crystal & system & method & shortest bond from adsorbate Ru to surface Al [Å] & shortest bond from adsorbate O to surface Al [Å] & longest Ru-C bond length within the adsorbate [Å] & longest C-C bond length within the adsorbate [Å] & longest C-O bond length within the adsorbate [Å] \\
\hline
Ru(dmbd)(CO)3 adsorbed on Al-terminated RuAl(100) precovered with 1.2 dmbd per nm² & 1.61 nm² cell, dmbd: 2,3-dimethylbutadiene & rev-vdW-DF2 & 2.82 & 1.94 & 2.29 & 1.52 & 1.23 \\